{"compound": "gaseous VCl4", "system": "name: vanadium tetrachloride", "method": "ωB97X-D3(BJ)", "V–Cl interatomic distance (central atom to ligand) [angstrom]": 2.118, "θ_min(Cl–V–Cl) [deg]": 107, "largest Cl–V–Cl bond angle [deg]": 111}
{"compound": "SiH3(NMe2) adsorbed on Si(111), with one CH3 on each top Si atom", "system": "coverage 0.87 per nm², intact", "method": "r²SCAN+rVV10", "remark": "not checked against measurements", "adsorption energy (negative if bound) [eV]": -0.36}
{"compound": "NiCl2 surface with (10-14) orientation", "system": "reaction Ni* + Cl* + CF3COOH(g) → Ni(CF3COO)* + HCl(g) at a top Ni atom (originally bonded to 5 Cl), 1.44 nm² cell", "method": "rev-vdW-DF2//r²SCAN+rVV10", "remark": "not checked against measurements", "ΔE_rxn for the ligand-uptake step [eV]": 0.45}
{"compound": "gaseous ZrCl(OH)3", "system": "name: chlorotrihydroxozirconium", "method": "ωB97M-V//ωB97X-D3(BJ)", "Cl 3p contribution to the hole orbital after ionisation without geometry relaxation [%]": 80, "O 2p contribution to the hole orbital after ionisation without geometry relaxation [%]": 18, "r_rms of the orbital vacated on vertical ionisation [angstrom]": 1.7}
{"compound": "Si-substitutional Sn in freestanding ML WSi2N4", "method": "hybrid DFT (HSE06)", "remark": "such values missed their lab check", "(0/−) charge transition level above the VBM [eV]": 0.91, "(0/−) charge transition level below the CBM [eV]": 1.73, "position of the 0/-1 defect transition level relative to E_vac [eV]": -4.57}
{"compound": "clean C54 TiSi2(001) surface", "system": "surface Si atom (bonded to 2 Si and 4 Ti, and to B of the adsorbate; level with the adsorbate-free surface's top heavy atom) beside intact adsorbed BF3, coverage 0.64 per nm²", "method": "r²SCAN+rVV10", "remark": "the thin slab distorts; the surface is metastable, as it has a lower form", "minimum bond distance r_min(Si–Si) [angstrom]": 2.51, "max. Si-Si bond distance [angstrom]": 2.52, "smallest bond length d(Si–Ti) [angstrom]": 2.60, "longest Si-Ti bond distance [angstrom]": 2.85, "Si(surface)-B(adsorbate) bond distance [angstrom]": 2.06}
{"compound": "second transition state in the aqueous cleavage of the Si-N bond of Si(NH2)3-NH2 (a cluster model of silicon nitride) by H2O2 (keeping its O-O bond)", "system": "3 further explicit waters, etchant at 1 mol/L, associative path; at this point: Si-N breaks", "method": "B3LYP-D4/C-PCM", "r(Si–N_leaving) [angstrom]": 2.783, "magnitude of the imaginary vibrational frequency [cm⁻¹]": 100}
{"compound": "dissociative ionization of gaseous CoCl2(PH3) by electron impact to give CoCl2 + PH3⁺ + 2 e⁻", "method": "r²SCAN-D4//ωB97X-D3(BJ)", "remark": "not checked against measurements", "thermochemical threshold at 0 K [eV]": 10.46}
{"compound": "cubic Rh (rhodium)", "space_group": "Fm-3m", "system": "freestanding 1.1-nm-thick (111)-oriented thin film, 5 atomic layers, with 8 Cl atoms/nm² adsorbed in an ordered layer on the top face, 300 K, current along [1-21]", "method": "DFT (r2SCAN)", "remark": "not checked against measurements; the adsorbed atoms are so close that they probably repel and overlap", "conductance per unit width in the ballistic limit [G₀/nm]": 21.8, "area-specific ballistic conductance G_bal/A [×10¹⁵ S/m²]": 1.54, "conductance per unit cross section relative to bulk in the ballistic limit": 0.667, "conductivity ratio σ/σ_bulk assuming equal, constant relaxation times": 0.471}
{"compound": "SiBrCl2_ads → SiBrCl_ads + Cl_ads on silicon-terminated tetragonal WSi2(112)", "method": "rev-vdW-DF2", "remark": "this method missed its lab check", "forward activation barrier from the adsorbed reactant [eV]": 0.17}
{"compound": "bixbyite indium oxide", "system": "substitutional Cu on the In site, on the In site with 6 O neighbours at a mean 2.19 Å, net spin 2 μB at charge 0 and 1 μB at charge -1, in a metastable form at charge 0", "method": "hybrid DFT (HSE06)", "remark": "the host also self-traps holes; such values missed their lab check", "emission linewidth at 0 K for hole capture by the -1 charge state [eV]": 0.41}
{"compound": "third transition state in the aqueous cleavage of the Ge-O bond of Ge(OH)3-OSiH3 (a cluster model of SiGe's oxide) by HF", "system": "3 further explicit waters, etchant at 1 mol/L, associative path; at this point: Ge-O breaks", "method": "ωB97M-V/SMD//B3LYP-D4", "Wiberg bond index of the Ge–O bond to the leaving group": 0.07, "IAO atomic charge at the Ge centre [e]": 1.83, "q_IAO(leaving O) [e]": -0.90}